Computed values

Mn5Rh (Cmmm, No. 65) / r²SCAN / magnetic moment per atom: 0.55 Bohr magnetons per atom